Calculated properties

RPBE predicts that W_Ni at the Σ5 (310)[001] STGB of CsCl-type NiAl (one solute atom per 0.78 nm²) (remark: not checked against measurements) has a segregation energy at the most stable site, relative to a substitutional site in bulk NiAl (negative = favorable segregation) of -1.05 eV.